* Mg3BeP2N6 (P1): r2SCAN directionally averaged hole effective mass (harmonic mean) 1.259 m₀, G_Hill 104.7 GPa, isotropic Young's modulus in the Voigt–Reuss–Hill (VRH) scheme 262.8 GPa, maximum zone-centre phonon frequency ω_max of the modelled cell 1068 cm-1, E_mix (ref. Mg2PN3 and Be2PN3, both Cmc21) 39.33 meV atom⁻¹, polycrystalline Poisson's ratio ν (Hill average) 0.255
* Rb3LuBr6 (R-3): HSE06 computed band-gap energy 5.5 eV
* MgCdPb2N4 (I-4): SevenNet-l3i5 (machine-learned potential) frequency of the lowest Γ-point optical mode (negative values denote imaginary frequencies) 83.44 cm-1
* SrCdIn2Ge (I4mm): LDA N(E) within ~0.2 eV of EF 0.301 states/eV per atom